Calculated properties

tetragonal CuAu$_3$Ga$_4$Te$_8$ (P$\bar{4}$, #81) by r2SCAN+rVV10 -> net magnetic moment μ 0.00 μ_B/atom
Sr2AuO3 (C2/m) by HSE06 -> calculated band-gap energy 2.12 eV
monoclinic Mg$_2$Si$_2$As$_3$P (C2, #5) by r2SCAN -> mass per unit volume 3.29 g/cc, E$_{hull}$ (compound itself excluded from the hull) 2 meV per atom, cohesive energy per atom 3.54 eV/atom
rhombohedral ZnSc$_8$Hf$_3$Zr$_4$N$_{16}$ (R3m, #160) by r2SCAN, from the optical spectrum -> plasma frequency of the conduction electrons 4.74 eV
orthorhombic Sr$_2$CaGa$_8$ (Immm, #71), wavelength: 633, thickness: 10 by r2SCAN -> color coordinate b* 3, CIE 1976 a,b chroma 3, α$_{sol}$ (flat surface) 44 %, T$_{vis}$ (daylight, 10 nm thick film) 21 %, width of the photon-energy interval showing hyperbolic behaviour 0.00 eV, ΔR between polarizations at 633 nm 5 points
rhombohedral NaAgIn$_2$Se$_4$ (R$\bar{3}$m, #166), temperature: 600, bands: hse06, carriers: holes, doping: 19 by AMSET without the carriers' screening of phonons (r2SCAN's bands fitted to HSE06's, with spin-orbit coupling) -> POP share of the total hole scattering rate at 600 K (pure crystal) 84 %, Fröhlich scattering rate for holes in the pristine material at 600 K 281.1 per ps, Seebeck coefficient calculated with AMSET at 600 K and a hole concentration of 10¹⁹ cm⁻³ 487 uV/K
Sr4Ga10Sn13 (I-43m), (310) surface by PBEsol -> surface energy per unit area 0.58 J m⁻²
ScMnCo4Al2 (P4/mmm) by PBEsol -> atomic volume 11.9 Å³/atom
Li3LuAt6 (C2/m) by HSE06 -> calculated lowest direct bandgap 3.59 eV
Fe3Ni (Pm-3n) by r2SCAN -> largest site-resolved magnetic moment 2.89 Bohr magnetons, magnetization 2.29 T, abs(P(E$_F$)) 65 %, magnetic energy difference ΔE = E$_{other}$ − E$_{FM}$ (lowest-energy other order) 215 meV per magnetic atom
cubic Sc$_4$As$_3$Se (Pm$\bar{3}$m, #221) by r2SCAN -> bulk modulus K 93 GPa
tetragonal YZr$_2$N$_3$ (I4/mmm, #139) by r2SCAN -> r2SCAN resistivity of a square wire of width 8 nm at room temperature, including any spin-orbit correction 32.3 micro-ohm cm, electron momentum relaxation time at room temperature (Drude model) 5.5 fs, phonon contribution to the resistivity at 77 K from Ziman's formula with the r2SCAN functional and any spin-orbit coupling (SOC) correction 2.18 micro-ohm cm, unscreened plasma frequency ω$_p$ from the r²SCAN functional 6.29 eV, (1/ρ)(dρ/dT) of the phonon-limited resistivity at room temperature in r2SCAN with any SOC correction 0.421 % per K, resistivity anisotropy ρ$_{max}$/ρ$_{min}$ (r2SCAN, with any spin-orbit correction) 1.26
monoclinic FeCr$_2$Te$_4$ (C2/m, #12), (40$\bar{1}$) facet by r2SCAN -> surface energy per unit area 0.37 J m⁻²
monoclinic BaAl$_4$SnTe$_8$ (C2, #5) by r2SCAN -> elastic shear modulus 13 GPa, elastic modulus (E) 32 GPa
tetragonal MoZnAl$_2$ (I4/mmm, #139) by r2SCAN -> bulk modulus K 154 GPa
tetragonal FeAlGe (I4mm, #107), (105) facet by r2SCAN -> surface energy per unit area 1.35 J m⁻²